Simulation summary

DD-PBE0 on HSE06 geometries predicts that a nearest-neighbor Ga_Sn–Ga_Sn pair in rutile O2Sn (charge -1, spin 1/2, about Cs symmetry, nucleus: Sn with 6 O at 2.05 to 2.10 Å, 3.64 Å from the atom with the most spin) (remark: the isotropic part lacks core polarization) has an isotropic ¹¹⁹Sn hyperfine coupling a of 9.78 MHz and an axial ¹¹⁹Sn hyperfine coupling b (A∥ = a + 2b) of -0.50 MHz.
DD-PBE0 on HSE06 geometries predicts that Sn on La's site in hexagonal La2O3 [P-3m1] (charge 0, spin 1/2, about C3v symmetry, nucleus: Sn with 4 O at 2.09 to 2.10 Å, part of the defect and with the most spin) (remark: this charge is never the stable one; the isotropic part lacks core polarization) has an isotropic ¹¹⁹Sn hyperfine coupling a of -13402 MHz and an axial ¹¹⁹Sn hyperfine coupling b (A∥ = a + 2b) of -212 MHz.